Computed values

When a Sn-on-In substitution (Sn_In) (site 4 of 8) in ordered InP₀.₇₅As₀.₂₅ [P3m1] (1 of 24 replaced) is calculated with MS-PBEl (remark: doubtful), the net spin magnetic moment per cell is 0.494 μB and the max. atomic spin moment ms is 0.081 μB.

We ran r²SCAN on a Ti-on-Ca substitution (Ti_Ca) in SrCaCuGe₂Si [Fmmm] (1 of 4 replaced) (remark: doubtful: two programs disagree under PBEsol) and found that its net spin magnetic moment per cell is 1.853 μB and its max. atomic spin moment ms is 1.589 μB.

When the neutral Cu interstitial (Cuᵢ) in La₃CoGaS₇ [P6₃] (24-atom simulation cell) is calculated with AM05, the net spin magnetic moment per cell is 5 μB and the max. atomic spin moment ms is 2.054 μB.

When Zn substituting for Ga in CrGaF4 [C2/c] (1 in 6) is calculated with r²SCAN, the net spin magnetic moment per cell is 19 μB and the max. atomic spin moment ms is 2.846 μB.